Simulation summary

With DFT-PBEsol, we obtain for Zn4AlGa3P4O4 [P1, triclinic] a bulk elastic modulus of 99 GPa.